## β-Si₃N₄(10-10) with 4.5 × 10¹⁴ NH₂/cm² and 4.5 × 10¹⁴ NH/cm², etch step (*N)3Si(OH) + H2O(g) → (*N)2Si(OH)2 + *NH (H2O breaking the Si-N back bond, with a neighbouring group of the surface as the proton's relay), computational cell spanning 1.32 nm² in the surface plane
transition-state theory on HSE06-D3(BJ)//r²SCAN+rVV10 with a ωB97M-V cluster correction results
remark: r2SCAN+rVV10 missed its lab check on barriers
log10 of the rate of crossing the barrier in s⁻¹ (from the gas at 1 Torr, per free site, 25 °C): -38.4
log10 of the rate of crossing the barrier in s⁻¹ (from the gas at 1 Torr, per free site, 250 °C): -21.2
log10 of the rate of crossing the barrier in s⁻¹ (from the gas at 1 Torr, per free site, 600 °C): -12.0
log10 of the rate constant of crossing the barrier in s⁻¹ (from the adsorbed state, 25 °C): -37.1
log10 of the rate constant of crossing the barrier in s⁻¹ (from the adsorbed state, 250 °C): -16.2
log10 of the rate constant of crossing the barrier in s⁻¹ (from the adsorbed state, 600 °C): -5.0

## O vacancy decorated with 2 F atoms near the amorphous Al₂O₃/amorphous InGaZnO₄ interface, 1.5 angstroms inside the InGaZnO₄ (amorphous) from interface 1
HSE06 results
remark: one site in one model; a nearby site is lower; a lower state of another sort isn't counted; a lower structure may be missing; not checked against measurements
binding energy (positive if bound) relative to 2 separate atoms of interstitial F 6.3 Å into the amorphous InGaZnO4 (Fermi level at the VBM of amorphous InGaZnO4): 2.40 eV
binding energy (positive if bound) relative to 2 separate atoms of interstitial F 6.3 Å into the amorphous InGaZnO4 (Fermi level at mid-gap of amorphous InGaZnO4): 2.40 eV

## gas-phase dissociative ionization e⁻ + Sc(NEtMe)2(OH) → Sc(NEtMe)2⁺ (rearranged) + OH + 2 e⁻
PBE0-D3(BJ)//ωB97X-D3(BJ) results
remark: not checked against measurements
thermochemical threshold energy at 0 K: 10.18 eV

## an isolated pair of neutral Hf and Tl atoms, lowest electronic state found, head-on collision, by centre-of-mass energy
scalar-relativistic CCSD(T) results
remark: not checked against measurements; lacks spin-orbit coupling, which matters here
distance of closest approach (at 1 eV): 2.220 Å
distance of closest approach (at 3 eV): 2.082 Å
distance of closest approach (at 10 eV): 1.846 Å
distance of closest approach (at 100 eV): 1.274 Å

## hydroxylated α-Al2O3(0001), with 15.3 bridging OH per nm², band of the bend of OH bonded to two Al and Ti (mixed with the bend of OH bonded to two Al; the 4th highest in wavenumber of 4 such; one mode per cell) at the reacting site after the step O-SiMe3* + TiCl4 → O-TiCl3* + SiMe3Cl (earlier: SiMe3(NMe2) binds at O-H and loses NMe2 as HNMe2), 1.4 nm² cell
rev-vdW-DF2 results
remark: not checked against measurements; the product may have lower forms
infrared intensity (per cell, field normal to the surface): 8.1 km/mol

## isolated zinc adatom at a B step on Zn(0001)
r²SCAN+rVV10 results
distance to the nearest Zn atom (at the step's foot): 2.49 Å
Bader charge (at the step's foot): 0.04 e
magnitude of its Hirshfeld spin moment (at the step's foot): 0.00 μB

## a single O adatom on Rh(110)
r²SCAN+rVV10 results
remark: not checked against measurements; the slab's magnetism may be an artefact
adsorption energy from the free atom (negative if bound): -5.071 eV

## diffusion of the pair of substitutional Si and a vacancy on Al sites along the Σ5 (310)[001] symmetric tilt grain boundary in L12 Al3Sc
RPBE results
remark: not checked against measurements
migration barrier (along [001]): 1.37 eV
migration barrier (along [1-30]): 1.93 eV
migration barrier in the easiest direction minus the bulk's: 0.38 eV
migration barrier in the easiest direction minus the bulk's, plus the segregation energy: -1.00 eV

## reaction Hf(cyclo[CCHCHCHCH])Cl3* → HfCl3* + cyclo[CCHCHCHCH]* on Si-terminated HfSi(210) (axes b < c < a)
harmonic transition-state theory on r²SCAN+rVV10//rev-vdW-DF2 results
remark: the same calculation in rev-vdW-DF2 missed its lab check on barriers; the saddle has no imaginary mode on a rigid slab
log10 of the backward rate constant in s⁻¹ (300 °C, per site at unit coverages): 8.0

## polar orthorhombic HfO₂ (Pca2₁, No. 29), complex formed by a C dopant on an O site and a missing O atom (CO–VO), charge +1, spin 1/2, on the O site with 4 Hf at a mean 2.18 Å and the O site with 4 Hf at a mean 2.18 Å, about C1 symmetry, nucleus: Hf with 6 O at 2.06 to 2.34 Å and 1 C at 2.44 Å, 2.44 Å from the atom with the most spin
DD-PBE0 on HSE06 geometries results
remark: this charge is never the stable one; the electron may be partly the host's own
net spin on the atom (in its Voronoi cell): 0.039 electrons

## adsorbate-free Mo(110), band of the antisymmetric deformation of CH3 bonded to In and Mo (the lower in wavenumber of 2 such; one mode per cell) at the reacting site after the step InMe3 → InMe2* + Me*, cell covering 1.1 square nanometres
PBEsol results
remark: not checked against measurements; the product may have lower forms
infrared intensity (per cell, field normal to the surface): 0.0 km/mol

## cubic cobalt silicide CoSi₂ (Fm-3m, No. 225), O bound to the Co vacancy, relative to the defect-free crystal, O adjacent to 2 Si, H₂O as O source and H₂ as by-product, pure Co as reservoir for the removed Co
r²SCAN+rVV10 on rescaled r²SCAN geometries results
remark: not checked against measurements
solution energy (without zero-point energy): 2.26 eV
solution energy (with zero-point energy from r2SCAN): 2.03 eV

## aqueous Si(OH)₃-OSi(OH)₂F + HF₂⁻ reaction (Si–O cleavage, SiO₂ cluster model), 3 additional explicit water molecules, 1 M etchant, associative mechanism
ωB97M-V/SMD//B3LYP-D4 results
remark: this method missed its lab check
gas-phase electronic part of the Gibbs energy barrier at 25 °C: 15.7 kJ/mol
continuum solvation part of the Gibbs energy barrier at 25 °C: 26.4 kJ/mol
zero-point part of the Gibbs energy barrier at 25 °C: 2.2 kJ/mol
thermal enthalpy part of the Gibbs energy barrier at 25 °C: -1.3 kJ/mol
entropic (-TΔS) part of the Gibbs energy barrier at 25 °C: 2.5 kJ/mol

## amorphous Hf2Si2O5N2, reaction Si-N + H2 → Si-H + H-N of one molecule with one Si-N bond, at one 1.68 Å bond picked as typical, with the attacked Si bonded to 2 O and 2 N, and the leaving N to 2 Si and 1 Hf at angles of 126° and 134° to the bond
r²SCAN+rVV10 results
remark: barely checked against measurements; a learned potential made the glass; probably about 0.2 eV too low, to judge by coupled cluster on molecules; the search is unsure in glasses with a metal; the attacked bond doesn't fully break; a higher saddle may lie on the way
transition-state energy (relative to the free gas and the empty glass): 2.69 eV
activation barrier (from the molecule's lowest state beside the bond): 1.79 eV

## neutral complex [Cu(C₅H₇O₂)₂(H₂O)] in water, square pyramidal, doublet, ligand bound by 4 carbonyl O; ligand, in any protonation state: acetylacetonate
B3LYP-D4/C-PCM with 12 explicit outer waters results
mean bond length from Cu to the ligand's carbonyl O: 1.963 Å
mean bond length from Cu to water: 2.317 Å
number of hydrogen bonds donated to the outer waters: 2
number of hydrogen bonds accepted from the outer waters: 5

## first transition state in the aqueous cleavage of the Si-C bond of Si(OSiH3)(OH)2-CH3 (a cluster model of a low-k organosilicate) by two HF, 3 further explicit waters, etchant at 1 mol/L, its parts already together, associative path; at this point: Si-F forms and 2 H transfers
ωB97M-V/SMD//B3LYP-D4 results
Si-C Wiberg bond order (bond to the leaving group): 0.80
intrinsic atomic orbital charge on the central Si: 1.80 e
intrinsic atomic orbital charge on the leaving C: -0.92 e
Si-F Wiberg bond order (forming bond): 0.23